First-principles data

| compound | case | functional | remark | result |
|---|---|---|---|---|
| an O vacancy near the interface of Al2O3 on In-terminated InP(001) | 3.3 Å into the amorphous Al2O3 from interface 2, the lower cation-terminated (001) face of InP against Al2O3, at a site bonded to 3 Al | HSE | one site in one model; a metastable level; this method missed its lab check | +1/0 CTL relative to the InP VBM 0.96 eV; E_C − E_t (+1/0, InP) 0.36 eV; E(+1/0) − E_V, with E_V of amorphous Al₂O₃ 2.42 eV; trap depth below the conduction band of amorphous Al₂O₃, +1/0 transition 3.02 eV |
| a P vacancy near the interface of HfO2 on In-terminated InP(001) | 8.0 Å into the InP from interface 1, the upper cation-terminated (001) face of InP against HfO2, at a site bonded to 4 In | r²SCAN | one site in one model; not converged with the cell's size; the same calculation in HSE06 missed its lab check | +1/-1 CTL relative to the InP VBM 0.76 eV |
| P_In point defect near the interface of a coherent In₀.₅Ga₀.₅As epilayer on InP(001) | in InP, 6.8 Å from interface 1, bonded to 4 P atoms | HSE | one site in one model; one charge is only metastable; this method missed its lab check | 0/-1 CTL relative to the InP VBM 1.73 eV; E_C − E_t (0/-1, InP) -0.41 eV |